Simulation summary

* [Ru(C₂H₈N₂)(H₂O)₄]³⁺ in aqueous solution, octahedral, doublet, ligand bound by 2 amine N; ligand, in any protonation state: ethylenediamine: B3LYP-D4/C-PCM with 12 explicit outer waters mean bond length from Ru to the ligand's amine N 2.083 Å, mean bond length from Ru to water 2.069 Å, number of hydrogen bonds donated to the outer waters 10, number of hydrogen bonds accepted from the outer waters 1